First-principles data

We ran r2SCAN on tetragonal Sc₅N₄H (I4/m) and found that its density ρ is 4.07 g/cc, its energy above the convex hull of competing phases is 35 meV per atom, its crystal binding energy relative to isolated atoms is 5.99 eV per atom and its density of states at the Fermi energy is 0.25 per eV per atom.
We ran r2SCAN on cubic TiTcRuZn (F-43m) and found that its density ρ is 9.23 g/cc, its energy above the convex hull of competing phases is 272 meV per atom, its crystal binding energy relative to isolated atoms is 4.87 eV per atom and its density of states at the Fermi energy is 0.95 per eV per atom.
When rhombohedral Pb₄TeF₆ (R-3m) is calculated with r2SCAN+rVV10, the density ρ is 8.06 g/cc, the energy above the convex hull of competing phases is 56 meV per atom and the crystal binding energy relative to isolated atoms is 3.99 eV per atom.
We ran r2SCAN+rVV10 on trigonal ScSiSe₃ (P-31m) and found that its density ρ is 4.22 g/cc, its energy above the convex hull of competing phases is 1 meV per atom and its crystal binding energy relative to isolated atoms is 4.64 eV per atom.
When Na2BiSbS4 (P21/m) is calculated with r2SCAN, the density ρ is 4.42 g/cc, the energy above the convex hull of competing phases is 27 meV per atom and the crystal binding energy relative to isolated atoms is 3.17 eV per atom.
When brucite Mg(OH)2 (P-3m1) is calculated with r2SCAN+rVV10, the density ρ is 2.47 g/cc, the energy above the convex hull of competing phases is -21 meV per atom and the crystal binding energy relative to isolated atoms is 4.35 eV per atom. Measurements on it find a density of 2.4 g/cm³ (brucite, synthetic) and a cohesive energy of 2005.9 kJ/mol (298 K).
When rhombohedral In₃SnO₆ (R-3) is calculated with r2SCAN+rVV10, the density ρ is 6.78 g/cc, the energy above the convex hull of competing phases is 48 meV per atom and the crystal binding energy relative to isolated atoms is 4.67 eV per atom.
When BAsO3 (P212121) is calculated with r2SCAN, the density ρ is 3.17 g/cc, the energy above the convex hull of competing phases is 41 meV per atom and the crystal binding energy relative to isolated atoms is 5.38 eV per atom.
We ran r2SCAN on Hg3V2O6 (P-1) and found that its density ρ is 7.67 g/cc and its crystal binding energy relative to isolated atoms is 4.24 eV per atom.
When rhombohedral Mg₃NbN₃F (R3m) is calculated with r2SCAN, the density ρ is 4.28 g/cc, the energy above the convex hull of competing phases is 160 meV per atom, the crystal binding energy relative to isolated atoms is 4.86 eV per atom and the density of states at the Fermi energy is 0.21 per eV per atom.
We ran r2SCAN on ZrNb2C3 (I4/mmm) and found that its density ρ is 7.34 g/cc, its crystal binding energy relative to isolated atoms is 7.65 eV per atom and its density of states at the Fermi energy is 0.319 per eV per atom.
When trigonal Y₄Mg₃In₁₄Sn₃N₂₄ (P3) is calculated with r2SCAN, the density ρ is 6.20 g/cc, the energy above the convex hull of competing phases is 48 meV per atom and the crystal binding energy relative to isolated atoms is 4.21 eV per atom.
We ran r2SCAN+rVV10 on trigonal TmCuTe₂ (P3m1) and found that its density ρ is 7.48 g/cc and its energy above the convex hull of competing phases is 32 meV per atom.
We ran r2SCAN+rVV10 on Rb2SnTe4 (Pnma) and found that its density ρ is 4.86 g/cc, its energy above the convex hull of competing phases is 19 meV per atom and its crystal binding energy relative to isolated atoms is 2.88 eV per atom.
When tetragonal BeAl₄ (I4/m) is calculated with r2SCAN, the density ρ is 2.66 g/cc, the energy above the convex hull of competing phases is 123 meV per atom, the crystal binding energy relative to isolated atoms is 3.52 eV per atom and the density of states at the Fermi energy is 0.35 per eV per atom.
We ran HSE06 on rhombohedral ZnSi₇P₂ (R3m) and found that its density ρ is 2.71 g/cc and its energy above the convex hull of competing phases is 91 meV per atom.
When hexagonal LiIr₂Ga₂Sn (P6₃/mmc) is calculated with r2SCAN, the density ρ is 11.43 g/cc, the energy above the convex hull of competing phases is 44 meV per atom, the crystal binding energy relative to isolated atoms is 4.56 eV per atom and the density of states at the Fermi energy is 0.38 per eV per atom.
When trigonal ZrTiNb (P3m1) is calculated with r2SCAN, the density ρ is 6.56 g/cc, the energy above the convex hull of competing phases is 105 meV per atom, the crystal binding energy relative to isolated atoms is 5.50 eV per atom and the density of states at the Fermi energy is 0.91 per eV per atom.
We ran r2SCAN on hexagonal Co₃Ge₂As (P-62m) and found that its density ρ is 8.05 g/cc, its energy above the convex hull of competing phases is 99 meV per atom, its crystal binding energy relative to isolated atoms is 4.18 eV per atom and its density of states at the Fermi energy is 0.50 per eV per atom.
When Ga6W8Mo3Te5Se6S17 (P3) is calculated with r2SCAN+rVV10, the density ρ is 6.58 g/cc, the energy above the convex hull of competing phases is 43 meV per atom and the crystal binding energy relative to isolated atoms is 4.81 eV per atom.
We ran r2SCAN+rVV10 on monoclinic Ba₃LaZr₂Ti₂N₈ (C2/m) and found that its density ρ is 5.96 g/cc, its energy above the convex hull of competing phases is 46 meV per atom, its crystal binding energy relative to isolated atoms is 6.05 eV per atom and its density of states at the Fermi energy is 0.26 per eV per atom.
When monoclinic SrHoNiH₅ (P2₁/c) is calculated with r2SCAN, the density ρ is 5.40 g/cc and the energy above the convex hull of competing phases is 11 meV per atom.
When trigonal Y₃C₁₂As₂ (P-3m1) is calculated with rev-vdW-DF2, the density ρ is 4.24 g/cc, the energy above the convex hull of competing phases is 20 meV per atom and the density of states at the Fermi energy is 0.18 per eV per atom.
We ran r2SCAN on orthorhombic ZnCoRhO₄ (Imma) and found that its density ρ is 6.78 g/cc, its energy above the convex hull of competing phases is 11 meV per atom and its crystal binding energy relative to isolated atoms is 4.60 eV per atom.
We ran r2SCAN+U on monoclinic Ho₁₃Cr₅Sb₆O₄₂ (C2/m) and found that its density ρ is 7.92 g/cc and its energy above the convex hull of competing phases is 4 meV per atom.
We ran r2SCAN+rVV10 on orthorhombic NaGe₃N₄ (Aea2) and found that its density ρ is 4.91 g/cc, its energy above the convex hull of competing phases is 32 meV per atom and its crystal binding energy relative to isolated atoms is 4.38 eV per atom.
We ran r2SCAN+U on AgPb2Zn2GaW2O12 (I41/acd) and found that its density ρ is 8.11 g/cc and its energy above the convex hull of competing phases is 67 meV per atom.
When half-Heusler LiCaP is calculated with r2SCAN, the density ρ is 1.90 g/cc, the energy above the convex hull of competing phases is 90 meV per atom and the crystal binding energy relative to isolated atoms is 3.46 eV per atom.
When orthorhombic perovskite FeTiO₃ is calculated with r2SCAN+U, the density ρ is 4.97 g/cc and the energy above the convex hull of competing phases is 63 meV per atom. Measurements on FeTiO3 (ilmenite, R-3) find a density of 4.72 g/cm³ (from specific gravity).
When rhombohedral MoS₂ (R-3m) is calculated with r2SCAN+rVV10, the density ρ is 4.88 g/cc, the energy above the convex hull of competing phases is -256 meV per atom and the crystal binding energy relative to isolated atoms is 5.04 eV per atom. Measurements on MoS2 (P63/mmc) find a cohesive energy of 5.18 eV per atom. Measurements on MoS2 (hexagonal, P63/mmc) find a density of 5060 kg/m³ (298 K).
We ran PBEsol on tetragonal Y₄BS₃ (I4/mmm) and found that its density ρ is 4.80 g/cc, its energy above the convex hull of competing phases is 32 meV per atom and its density of states at the Fermi energy is 0.23 per eV per atom.
We ran r2SCANh on MgGa6Al5Nb3O24 (Cm) and found that its density ρ is 4.85 g/cc and its energy above the convex hull of competing phases is 29 meV per atom.